Simulation summary

We ran r2SCAN on r2SCAN+rVV10 geometries on Al_Hf–V_O pair at the 180° (010) DW in polar o-phase Hf0.5Zr0.5O2 (Pca2_1) (polar layers in register with no change of tetragonal pattern, alternating cation planes normal to c, complex with q = +1 at (0, 0, 0) and (0.25, -0.25, 0.25) referred to the non-polar parent cell, O site in 3-fold coordination, domain boundary area of 53 Å² per complex) (remark: not checked against measurements; the defect partly reverses its neighbours; uncorrected for its images' field, which can attract the wall) and found that its magnitude of the defect energy difference between the two domains is 0.610 eV.
When antisite nitrogen on the silicon sublattice (NSi) in beta-N4Si3 (net magnetization 1 μB (q = 0), 0 μB (q = -1), metastable geometry for q = 0) is calculated with HSE, the (0/-1) level relative to the valence band maximum is 1.69 eV and the (0/-1) level's depth below the conduction band minimum is 4.08 eV.
We ran rev-vdW-DF2 on Ti(HF)(NH)F/TiN(100) with mixed N/Ti termination (remark: some starts fell apart, so it may be short-lived) and found that its q_Bader(ads) is -0.37 e, its adsorbate-induced work function change, one adsorbate per 1.07 nm² is 0.47 eV and its wavenumber of the stiffest harmonic adsorbate mode is 3435 cm⁻¹.
We ran r2SCAN+rVV10 on the reaction Si-CH3 + HCl → Si-Cl + CH4 of one molecule with one Si-CH3 bond in organosilicate glass (SiCOH) with two methyl groups to three Si (modelled as Si27C18O45H54) (at one 1.84 Å bond picked for a low transition state, with the attacked Si bonded to 3 O and 1 C, and the leaving C to 3 H and 1 Si at angles of 109°, 112° and 112° to the bond, before the molecule comes) (remark: the glass is a bond-switching model) and found that its Bader charge on the attacked Si atom is 3.16 e and its Bader effective charge of the departing C atom is -0.72 e.
We ran HSE on oxygen vacancy near the a-Al2O3/a-InGaZn4O7 interface (a-InGaZn4O7 side, 6.7 Å from interface 2, local coordination 1 Ga + 1 In + 1 Zn) (remark: one site in one model; a metastable level; the glass itself may hold the carrier; this method missed its lab check) and found that its trap energy E_T − E_V for the +1/0 transition, with respect to the a-InGaZn4O7 valence band is 1.56 eV, its thermodynamic transition level (+1/0), energy below the conduction band minimum of amorphous InGaZn4O7 is 0.91 eV, its trap energy E_T − E_V for the +1/0 transition, with respect to the a-Al2O3 valence band is 1.85 eV and its thermodynamic transition level (+1/0), energy below the conduction band minimum of amorphous Al2O3 is 3.59 eV.
When a Ga atom (bonded to 5 O; 3.91 Å from the defect) at interstitial H (charge +1; as a hydroxyl; nearest metals Zn at 2.2 Å, Zn at 2.4 Å, Zn at 2.5 Å, Ga at 2.7 Å and Zn at 2.9 Å) in Ga-Zn-O in the amorphous phase (Ga:Zn at. ratio 2:1) is calculated with r²SCAN (remark: not checked against measurements; a learned potential made the glass; without the cell's charged background, about 0.2 eV higher per unit of positive charge; with the core hole its sign may differ), the initial-state Ga 1s core-level binding energy shift relative to the Ga average in the defect-free film is -0.35 eV and the initial-state gallium 1s core-electron binding energy minus that of the same atom without the defect is 0.08 eV.
When the surface reaction Mo(NH)(OH)Cl(ads) → Mo(NH)Cl(ads) + OH(ads) on Mo/N-terminated β-Mo2N(001) is calculated with r2SCAN+rVV10//rev-vdW-DF2 (remark: the same calculation in rev-vdW-DF2 missed its lab check), the forward barrier E_a,fwd, referenced to the adsorbed reactant is 0.70 eV.
When the band of the bend of SiH bonded to Ge and two Si (2 modes per cell) at the reacting site after the step SiH2Cl2(g) → SiHCl2* + H* (at the two atoms of one dimer (bare Si and bare Si)) on clean Si0.75Ge0.25(001)-2×1 (cell area 2.4 nm²) is calculated with GGA-PBEsol (remark: not checked against measurements; the product may have lower forms; rough, from few k-points), the infrared intensity per cell, sum of the two in-plane polarizations is 550 km/mol.
We ran harmonic transition-state theory on RPBE//rev-vdW-DF2 on the fragmentation of surface-bound SiO into adsorbed O and Si atoms on the Si-terminated (011) facet of IrSi (Miller indices for b < a < c) and found that its log10(k_f/s⁻¹) at 200 °C is -5.2, its log10(k_f/s⁻¹) at 300 °C is -2.1, its log10(k_f/s⁻¹) at 400 °C is 0.1, its common logarithm of the rate constant of the back reaction in s⁻¹ per site, at 300 °C and unit coverages is 8.5 and its log10 of the reaction probability per incident gas molecule at 300 °C is 0.0.
When a C atom (bonded to 2 H, N and C; one of 4 alike) of intact adsorbed Hf(NEtMe)4 on dried amorphous SiO2, with strained, exposed Si and 1.4 free OH per nm² (coverage 0.69 per nm²) is calculated with r2SCAN ΔSCF on r2SCAN+rVV10 geometries (remark: its lab check passed, but had no case like this; one small patch, and a learned potential made the glass; the surface is metastable, as it has a lower form; at best metastable, as a reacted form is lower), the C 1s BE (vs. E_vac of the adsorbate-free surface, one-point calibration to experiment) is 291.01 eV.
We ran a mean-field microkinetic model on optB88-vdW//rev-vdW-DF2 (worse than guessing on published processes) on thermal ALD of PtSi on Si-terminated PtSi(011) (axes b < a < c) from Pt(MeCp)(CH3)3, then SiHCl3, then H2 (doses: 10 Pa for 2 s then 100 Pa for 10 s then 100 Pa for 10 s, with 5 s purges) (remark: this model missed its lab check; growth from the precursor alone may be false; the model has no sink for the precursor's carbon, so any that stays limits growth; saturation is unsure, as dense layers rebuild the surface; no growth of PtSi, with solid SiC favoured; that may be false, as this functional puts deposition too far uphill) and found that its net growth per cycle of platinum at a deposition temperature of 100 °C is 0.00 atoms/nm², its net growth per cycle of silicon at a deposition temperature of 100 °C is 0.00 atoms/nm², its net growth per cycle of platinum at a deposition temperature of 200 °C is 0.00 atoms/nm² and its net growth per cycle of silicon at a deposition temperature of 200 °C is 0.00 atoms/nm².
When cubic CdSr (Pm-3m) (after r2SCAN structural relaxation) is calculated with r2SCAN with spin–orbit coupling + Boltzmann transport with a constant mean free path (remark: the same calculation in r2SCAN missed its lab check), the weak-field ordinary Hall coefficient at 295 K is 0.656 ×10⁻¹⁰ m³/C.
When Al at the Σ3 symmetric tilt boundary with (111) boundary plane and [1-10] tilt axis in fcc Rh (solute concentration at the boundary of 1 atom/0.75 nm²) is calculated with r²SCAN (remark: this method missed its lab check), the min E_seg vs. substitutional solute in bulk Rh (E_seg < 0: segregation favored) is -0.09 eV.
We ran r2SCAN+rVV10 on polar orthorhombic (Pca21) HfO2 with Ba on 3.12% of the cation sites and compensating vacancies on 1.56% of the O sites ((111) film at +1% biaxial strain, one quasi-random Hf31BaO63 cell, single domain, axis 1 the long one and 3 along the polarization as counted from fluorite) and found that its electronic (clamped-ion) part of the piezoelectric coefficient e33 is 0.58 C m⁻², its internal-strain contribution to the piezoelectric constant e33 is -1.94 C m⁻² and its clamped-ion elastic stiffness constant c33 is 429 GPa.
We ran transition-state theory on ωB97M-V//r2SCAN+rVV10 on the reaction O-H* + HfCp(NMe2)3 → O-Hf(C5H5)(NMe2)2* + HNMe2 (HfCp(NMe2)3 = (cyclopentadienyl)tris(dimethylamido)hafnium) at a full inhibitor layer of methanesulfonic acid (bound by MeSO3H + OH* → CH3SO3* + H2O; 4.2 per nm²) on amorphous HfO2 with 6.7×10¹⁴ OH/cm² (10 Pa gas pressure, 1.19 nm² cell) (remark: not checked against measurements; a higher saddle may lie on the way; a product has no bond to the surface, and might desorb; a surface atom is drawn up, over an unknown barrier; an unconfirmed saddle; one patch of a glass that a learned potential made; with estimated vibrations) and found that its log10 of the site-normalised net rate (s⁻¹) at 150 °C, parallel reactions not considered is -27.2, its log10 of the site-normalised net rate (s⁻¹) at 250 °C, parallel reactions not considered is -23.4 and its log10 of the site-normalised net rate (s⁻¹) at 350 °C, parallel reactions not considered is -20.8.
When an O atom (neighbours Ga at 1.86 Å (which has 4 O), Zn at 1.95 Å (4 O), In at 2.19 Å (5 O); H at 1.76 Å; 1.76 Å from the defect) with the most spin in its sphere at an O vacancy holding two H (charge +1; as two H on metals; the missing O was bonded to 2 In, 1 Ga and 1 Zn; nearest metals Ga at 1.7 Å, Zn at 2.0 Å, In at 2.6 Å, In at 2.9 Å and Ga at 3.1 Å) in low-density amorphous InGaZnO4 (5.53 g/cm³) is calculated with LAK on r2SCAN geometries (remark: a learned potential made the glass; the structure isn't a minimum in HSE06; this form is never the stable one in HSE06), the contact hyperfine parameter for O-17 is -128 MHz, the ¹⁷O hyperfine principal value (smallest in magnitude) is -79.0 MHz, the principal ¹⁷O HFCC (middle in magnitude) is -81.0 MHz and the ¹⁷O hyperfine principal value (largest in magnitude) is -225 MHz.